Calculated properties

| Crystal | Symmetry | System | Theory | Remark | Result |
|---|---|---|---|---|---|
| strontium cobalt tantalum oxide (Sr2CoTaO6) | Fm-3m, cubic | Ir dopant on a Co site (Ir_Co), 1/4 substitution | HISS | - | net spin magnetization integrated over the cell 6 μ_B; largest local spin magnetic moment μ_spin 1.791 μ_B |
| beta-GaSe | - | Ag dopant on a Se site (Ag_Se), 1/16 substitution | rev-vdW-DF2 | doubtful: the moment doesn't fit the electron count, so bands are partly filled on this k-mesh | net spin magnetization integrated over the cell 0.777 μ_B; largest local spin magnetic moment μ_spin 0.074 μ_B |
| cesium scandium cadmium chloride (CsScCdCl6) | P312, trigonal | neutral Cl vacancy (V_Cl), calculated in a cell of 27 atoms | r²SCAN | - | net spin magnetization integrated over the cell 1 μ_B |
| Ba3SSe2 | C2/c, monoclinic | Sb dopant on a S site (Sb_S), 1/6 substitution | GGA-PBEsol | - | net spin magnetization integrated over the cell 1 μ_B |